DFT results

Formula & Symmetry & System & Functional & Remark & Result \\
\hline
the aqueous cleavage of the Si-O bond of Si(CH3)3-OSiH3 (a cluster model of a low-k organosilicate) by HO2⁻ (keeping its O-O bond) & - & 3 further explicit waters, etchant at 1 mol/L, associative path & ωB97M-V/SMD//B3LYP-D4 & this method missed its lab check & free energy of the pre-reaction complex with respect to the isolated reactants at 25 °C 21.8 kJ mol⁻¹; activation free energy from the separated reactants to the first transition state (Si–O bond formation) at 25 °C 53.6 kJ mol⁻¹; relative Gibbs energy of the intermediate adduct (25 °C, separated reactants taken as zero) 48.1 kJ mol⁻¹; ΔG of TS2 vs. separated reactants (Si–O cleavage, 25 °C) 59.2 kJ mol⁻¹; Gibbs free energy change from the separated reactants to the product complex at 25 °C 14.3 kJ mol⁻¹ \\
aq. Br$_2$ oxidation of In(OH)$_2$(H$_2$O)-NH$_2$ (In-N bond, InN cluster model) & - & 3 further explicit waters, etchant at 1 mol/L, multistep oxidation & PBE0-D3(BJ)/SMD//B3LYP-D4 & this method missed its lab check; rough, as its top isn't a saddle; the metal has fewer neighbors than in many solids, so may react far more easily than its film; the metal may hold too few waters; ωB97M-V's barriers on metals are below measured ones & ΔG‡ at 25 °C (maximum rise in G from the reactants or any prior minimum) 67.0 kJ mol⁻¹; log10 of the pseudo-first-order Eyring rate constant per bond in s⁻¹ at 25 °C and 1 mol/L etchant 1.1 \\
oxygen vacancy with incorporated nitrogen near the interface between amorphous SiO$_2$ and the amorphous InGaZnO$_4$ beneath it & - & 0.7 Å into the amorphous InGaZnO4 from interface 2 & r²SCAN & one site in one model; a lower structure may be missing; not checked against measurements & energy of reaction for passivation, atoms referenced to N$_2$ molecules, Fermi energy at midgap of a-InGaZnO$_4$ (negative = exothermic) 2.62 eV; reaction energy for passivating the defect with NH$_3$ and liberating 3/2 H$_2$, Fermi level at the middle of the amorphous InGaZnO$_4$ band gap (exothermic negative) 3.61 eV \\
gaseous trifluoroacetic acid (CF3COOH) & - & C atom (bonded to 3 F and C), isolated molecule & r²SCAN ΔSCF on r²SCAN+rVV10 geometries & - & carbon 1s ionisation energy referred to the vacuum level and calibrated against one measured line 299.13 eV; C 1s XPS peak shift in binding energy, referenced to C with 4 bonded H neighbours in CH$_4$ vapour 8.29 eV; C 1s CLS in the initial-state approximation, relative to C bonded to 4 H in an isolated CH$_4$ molecule 8.26 eV; C 1s core-level shift minus its initial-state part, relative to C bonded to 4 H in gas-phase CH$_4$ 0.03 eV \\
Si–Si cleavage step in silicon wet etching by aqueous HF$_2$⁻ with NH$_4$⁺ (cluster model SiH(SiH$_3$)$_2$-SiH$_3$) & - & 3 further explicit waters, etchant at 1 mol/L, its parts already together, associative path & ωB97M-V/C-PCM//B3LYP-D4 & this method missed its lab check & ΔG‡ at 25 °C (maximum rise in G from the reactants or any prior minimum) 131.5 kJ mol⁻¹; base-10 logarithm of the per-bond Eyring rate in s⁻¹ at 25 °C and a pre-associated etchant concentration of 1 mol L⁻¹ -10.3 \\
bond scission in a free Sr(OH)$_2$ molecule to form Sr(OH) and OH & - & - & CCSD(T)//ωB97X-D3(BJ) & not checked against measurements & D_0 4.47 eV \\
an O dangling bond (backed by one Si) near the interface of SiO2 on Si(001) (model 4) & - & 7.4 Å into the amorphous SiO2 from interface 1 & HSE & one site in one model & total spin magnetic moment (q = 0) 1 Bohr magnetons; minimum bond length at the O atom (O–Si bond), charge state 0 1.652 Å; IAO atomic charge of O for the defect in charge state 0 -0.48 e; maximum on-site spin moment from Hirshfeld partitioning, on O, charge state 0 0.89 Bohr magnetons \\
reduced-density amorphous InGaZnO$_4$ (ρ = 5.53 g cm⁻³) & - & O atom (bonded to 3 In at 2.06 to 2.10 Å), defect-free, quenched sample 4 & r²SCAN & such values missed their lab check; a learned potential made the glass & ¹⁷O quadrupolar coupling constant C_Q 3.77 MHz; quadrupole asymmetry parameter η 0.60 \\
4H-SiC & P6$_3$mc & substitutional Cr on the C site (Cr$_\text{C}$), on the 2a site with 4 Si neighbours at a mean 1.89 Å & r²SCAN with HSE06 band edges & this method missed its lab check & lowest stable net charge -1 e \\
reaction Co(acac)* → Co* + acac* on Co/Si-terminated CoSi(100) & - & acac: acetylacetonate & optB88-vdW//rev-vdW-DF2 & the same calculation in rev-vdW-DF2 missed its lab check; the saddle has no imaginary mode on a rigid slab; the barrier may be too low, as DFT didn't follow the whole path; a much lower path may exist & E$_a$ from the adsorbed reactant 1.43 eV \\
dissociative electron capture by gaseous MoH$_6$ to give MoH$_5$ + H⁻ & - & - & B2GP-PLYP-D3(BJ)//ωB97X-D3(BJ) & not checked against measurements & thermochemical onset at 0 K 2.04 eV \\
C & Fd-3m & substitutional Au (Au$_\text{C}$), neutral, 3 unpaired electrons, 1e20 defects/cm³, 300 K, relaxation-time approximation & HSE06 (partly with r²SCAN force constants) + T-matrix and Boltzmann transport & the same calculation in r2SCAN missed its lab check; leaves out scattering by the defect's spin or reorientation; from a small supercell, whose images affect the defect strongly & frequency below which phonons contribute 50% of κ$_L$ 13 THz; MFP at the 50% point of the phonon thermal conductivity accumulation function 160 nm \\
amorphous Al$_2$O$_3$ sandwiched between TiN(001) electrodes with 5.2 additional O atoms/nm² & - & O atom (bonded to 3 Al at 1.89 to 2.05 Å and 1 Ti at 2.21 Å; 2.3 Å from the defect's centre; 2.1 Å into the amorphous Al2O3 from the electrode's outer plane) at an O vacancy (3.9 Å into the amorphous Al2O3 from the electrode's outer plane) in a stack & LAK ΔSCF on r²SCAN geometries & atoms' shifts narrowly missed their lab check; one small model of the interface; the stack has a lower, rebuilt form; the oxide's binding energies are probably too high & O 1s core-level binding energy referenced to E$_F$ and calibrated against one experimental peak 530.66 eV \\
(100) 180° domain wall in tetragonal PbTiO$_3$ & - & - & r²SCAN+rVV10 & not checked against measurements & theoretical energy gap (of a single domain, on the supercell's k-mesh) 2.04 eV; theoretical energy gap (with the walls, on the supercell's k-mesh) 2.04 eV; E$_{VBM}$ − E$_{VBM}$(single domain) -0.04 eV; conduction band minimum relative to that of a single domain -0.03 eV \\
amorphous 3:2:1 indium-gallium-zinc oxide & - & O atom (bonded to 2 In and 1 Ga; to 2 In, 1 Ga and 1 Zn without the defect; 2.56 Å from the defect) at interstitial H (charge -1; as H on metal; nearest metals Ga at 1.8 Å, In at 2.0 Å, Zn at 2.4 Å, In at 2.5 Å and Ga at 2.8 Å) & HSE06 on r²SCAN geometries & such values missed their lab check; a learned potential made the glass; usually not the lowest form at this charge; includes a lasting rearrangement of the glass & ¹⁷O quadrupolar coupling constant C_Q 3.46 MHz \\
amorphous In-Ga-Zn oxide (In:Ga:Zn = 1:4:1) & - & O atom (of a hydroxyl; neighbours Ga at 1.94 Å (which has 4 O), Zn at 2.04 Å (4 O); H at 0.970 Å; 0.97 Å from the defect) at interstitial H (charge +1; as a hydroxyl; nearest metals Ga at 2.5 Å, Zn at 2.5 Å, In at 3.0 Å, Ga at 3.4 Å and In at 3.4 Å) & HSE06 ΔSCF on r²SCAN geometries & a learned potential made the glass; without the cell's charged background, about 0.2 eV higher per unit of positive charge & O 1s core-level binding energy shift relative to the O average in the defect-free film 1.80 eV \\
gas-phase reaction GeCl3(NMe2) → GeCl3 + NMe2 & - & - & a collision-limit estimate on ωB97M-V//PBE0-D3(BJ) & not checked against measurements & log10 of an upper bound on the high-pressure rate constant in s⁻¹ at 200 °C -13.1; log10 of an upper bound on the high-pressure rate constant in s⁻¹ at 300 °C -7.4; log10 of an upper bound on the high-pressure rate constant in s⁻¹ at 400 °C -3.4 \\
ZrCl$_4$ & P2/c & - & RPBE//rev-vdW-DF2 & not checked against measurements; has imaginary modes & ΔG$_f$(200 °C) from Zr(s) and Cl$_2$(g, 1 bar), harmonic approximation -1.452 eV atom⁻¹; ΔG$_f$(300 °C) from Zr(s) and Cl$_2$(g, 1 bar), harmonic approximation -1.392 eV atom⁻¹; ΔG$_f$(400 °C) from Zr(s) and Cl$_2$(g, 1 bar), harmonic approximation -1.333 eV atom⁻¹ \\
intermediate in the aqueous cleavage of the Si-H bond of Si(SiH3)F2-H (a cluster model of silicon) by OH⁻ & - & 3 further explicit waters, etchant at 1 mol/L, associative path; at this point: adduct & ωB97M-V/SMD//B3LYP-D4 & - & Wiberg bond index of the Si–H bond to the leaving group 0.85; charge of the central Si in Knizia's intrinsic atomic orbital scheme 1.32 e; IAO partial charge of the leaving hydrogen atom -0.23 e; Wiberg bond index of the newly formed Si–O bond 0.67 \\
MeOH adsorbed on Ge(100)-(2×1), with one H on each dimer atom & - & coverage 0.78 per nm², intact & r²SCAN+rVV10 & - & adsorption-induced deformation energy of the surface 0.00 eV; E$_{def}$(adsorbate) 0.00 eV; interaction energy (E$_{int}$) of the distorted fragments, adsorbate and surface -0.31 eV; non-local dispersion part of the adsorption energy -0.17 eV; zero-point vibrational energy difference upon adsorption 0.02 eV; highest harmonic ν̃ of the adsorbate 3780 cm-1 \\
B-Nb$_2$O$_5$ & C2/c & substitutional Zr on the Nb site (Zr$_\text{Nb}$), with the pure elements as reservoirs & HSE & a hybrid suits this metal reservoir poorly; not checked against measurements & formation energy ΔE$_f$ with the Fermi level at the center of the bandgap -0.71 eV; most stable charge state with the Fermi level at midgap -1 e; formation energy at the VBM for charge state -1 1.38 eV \\
HF-mediated Ga–O bond scission in [Ga(OH)$_3$–OSi(OH)$_3$]⁻ (Ga silicate cluster model) in water & - & 3 further explicit waters, etchant at 1 mol/L, a path on which the metal first binds the new group & r²SCAN-D4/SMD//B3LYP-D4 & this method missed its lab check; the metal has fewer neighbors than in many solids, so may react far more easily than its film; the metal may hold too few waters; ωB97M-V's barriers on metals are below measured ones; forms with a further bridge, which can be much lower, were left out & ΔG‡ at 25 °C (maximum rise in G from the reactants or any prior minimum) 43.2 kJ mol⁻¹; log10 of the pseudo-first-order Eyring rate constant per bond in s⁻¹ at 25 °C and 1 mol/L etchant 5.2 \\
AlN(0001), with OH on three in four of the top Al atoms and H2O on the rest & - & band of the Al-O stretch of OH2 bonded to Al (mixed with the motion of the slab's own bonds; 2 modes per cell), 1.0 nm² cell & GGA-PBEsol & the slab has an unscreened polarization field & mean length of the bonds involved in the stretch 1.839 Å \\
gaseous Fe(CO)4(CNMe)⁺ & - & doublet, cation of: tetracarbonyl(methyl isocyanide)iron & ωB97X-D3(BJ) & - & ZPVE 2.230 eV \\